crystal  system  functional  remark  reaction barrier measured from the adsorbed reactant [eV]
the reaction MoOCl4* → MoCl4* + O* on Mo(110) precovered with 5.3 H per nm²  1.12 nm² cell  optB88-vdW//rev-vdW-DF2  the same calculation in rev-vdW-DF2 missed its lab check on clean surfaces' barriers; an adsorbed state may be short-lived; it may split as it lands; the saddle has no imaginary mode on a rigid slab; the top lies below the separated reactants or products  -0.02
SiH2N(C(CH3)(NCH3))(CH3)* → SiHN(C(CH3)(NCH3))(CH3)* + H* on the Ru(0001) surface  -  RPBE//rev-vdW-DF2  -  0.03